Simulation summary

According to r2SCAN, Cu<sub>4</sub>Au<sub>5</sub>Ge (P4/mmm) has a formation enthalpy of 0.01 eV/atom. At the PBEsol level, PtPdOCl<sub>2</sub> (C2/c) shows a formation enthalpy of -0.40 eV/atom. According to r²SCAN+D3(BJ), Mo<sub>2</sub>VTaS<sub>6</sub>Se<sub>2</sub> (Pm) has a formation enthalpy of -1.04 eV/atom. According to PBEsol, CdZn<sub>2</sub>Mg<sub>3</sub>S<sub>3</sub>Se<sub>3</sub> (Cm) has a formation enthalpy of -0.99 eV/atom. At the PBEsol level, BeNaSb (P6<sub>3</sub>/mmc) shows a formation enthalpy of -0.16 eV/atom. According to HSE06, SnPb<sub>4</sub>Se<sub>2</sub>Te<sub>3</sub> (I4mm) has a formation enthalpy of -0.46 eV/atom. At the PBEsol level, Ti<sub>4</sub>PbCaBa<sub>2</sub>O<sub>12</sub> (Fmm2) shows a formation enthalpy of -3.00 eV/atom. At the PET-MAD-S 1.6 (machine-learned potential) level, PbZr<sub>2</sub>C (P6<sub>3</sub>/mmc) shows a formation enthalpy of -0.82 eV/atom. According to LDA, ordered K<sub>0.5</sub>Na<sub>0.5</sub>HgBr<sub>3</sub> (R-3) (remark: doubtful: it includes the strain energy of another functional's geometry) has a formation enthalpy of -1.18 eV/atom. According to WC, MgHg3SeTe3 (R3m) (remark: doubtful: it includes the strain energy of another functional's geometry) has a formation enthalpy of -0.33 eV/atom. According to r²SCAN+D3(BJ)-ATM, NaAg2AsO4 (I-42m) has a formation enthalpy of -1.10 eV/atom. According to HSE06, Ni<sub>2</sub>PdPt (R3m) (remark: doubtful: it includes the strain energy of another functional's geometry) has a formation enthalpy of -0.25 eV/atom. According to r2SCAN, V<sub>2</sub>Ti<sub>2</sub>ZrN<sub>5</sub> (I4/mmm) has a formation enthalpy of -1.57 eV/atom. At the r²SCAN+SOC level, CuZrGe (I4/mmm) shows a formation enthalpy of -0.65 eV/atom. At the r2SCAN level, RuMn<sub>4</sub>Hf<sub>5</sub> (P4/mmm) shows a formation enthalpy of -0.19 eV/atom. According to PBEsol, ordered Cd<sub>0.6</sub>Zn<sub>0.4</sub>S<sub>0.4</sub>Se<sub>0.6</sub> (R3m) has a formation enthalpy of -0.62 eV/atom. At the PBEsol+D3(BJ) level, ZnMg<sub>5</sub>Ge<sub>3</sub>O<sub>12</sub> (P1) (remark: doubtful: it includes the strain energy of another functional's geometry) shows a formation enthalpy of -2.19 eV/atom. According to PET-MAD-S 1.6 (machine-learned potential), ordered MgS<sub>0.2</sub>Te<sub>0.2</sub>Se<sub>0.6</sub> (Cm) has a formation enthalpy of -1.42 eV/atom. At the PBEsol level, CoLa<sub>2</sub>Ge<sub>2</sub> (C2/m) shows a formation enthalpy of -0.67 eV/atom. According to rVV10, a two-dimensional structure of VTi<sub>2</sub>Se<sub>6</sub> (C2/m) (1 layer) has a formation enthalpy of -0.82 eV/atom. At the r2SCAN level, BaInGe (P3m1) shows a formation enthalpy of -0.61 eV/atom. At the r2SCAN level, SnZrCu<sub>4</sub>S<sub>6</sub> (Cm) shows a formation enthalpy of -0.69 eV/atom. At the SevenNet-l3i5 (machine-learned potential) level, Sr<sub>3</sub>BaSb<sub>2</sub>O (I4mm) shows a formation enthalpy of -1.60 eV/atom. At the HSE06 level, AuVNb (Cmmm) shows a formation enthalpy of -0.08 eV/atom.